First-principles data

At the SevenNet-0 (machine-learned potential) level, a neutral vacant antimony site (site 1 of 3) in Ba₂Pd₃AgSb₄ (barium palladium silver antimonide) [#115] (30-site supercell, all Δμ = 0 relative to the elemental phases) shows an energy of formation of 1.28 eV. At the LDA level, NaHgPbSb (sodium mercury lead antimonide) [#216] shows an E_form of -0.18 eV per atom. At the HSE06 level, neutral antisite zirconium on the barium sublattice in Ba₂LaZrO₆ (barium lanthanum zirconium oxide) [#12] (supercell size: 30 atoms) shows a DOS within ~0.4 eV of EF of 0.506 states/eV per atom. At the r²SCAN+rVV10 level, intermetallic FeNi₂ (110) [#139] (7.0-Å-thick slab) shows a magnetic moment per atom of 1.47 μ_B/atom. At the HSE06 level, a (110)-cut slab of intermetallic Sr₃MgIn₂ (t ≈ 9 Å, outermost In atoms replaced with Al) shows a calculated energy band gap of 0.00 eV. According to v2-sregTM, a (100)-cut slab of SrInAlTe₄ (strontium indium aluminum telluride) (slab thickness of about 12 Å, surface indexed in the ordered cell) has an electron affinity of 4.25 eV. At the r²SCAN+SOC level, the (001) surface of La8Al2Ge [C2/m] (13.4 Å film) shows an E_vac − EF of 2.71 eV. According to GGA-PBEsol, intermetallic Co₂Ag₃Cu (112̄0) [#156] (6.7-Å-thick slab) has a ⟨dNN⟩ of 2.475 Å, a film thickness measured between the outermost atomic centers of 5.764 Å and a closest atom–atom distance of 2.183 Å. At the r²SCAN+D3(BJ)-ATM+SOC level, Nb₂W₂S₅Te₃ [#8] shows a DOS within ~0.4 eV of EF of 0.435 states/eV per atom. According to r²SCAN, a neutral vacant gold site in intermetallic Mg₈AuAl₂ [#71] (44-site supercell, all Δμ = 0 relative to the elemental phases) has an energy of formation of 2.22 eV. According to HSE06, a substitutional arsenic impurity at the boron site in hexagonal Mg₃BN₃ (substituted fraction x = 1/8) has a calculated widest band gap in the vicinity of the Fermi level of 1.969 eV and a calculated energy gap between occupied and unoccupied states of 1.969 eV. At the GGA-PBEsol level, a substitutional zirconium impurity at the titanium site in intermetallic TiTa₂Nb₅ [#139] (substituted fraction x = 1/4) shows a DOS within ~0.4 eV of EF of 1.480 states/eV per atom.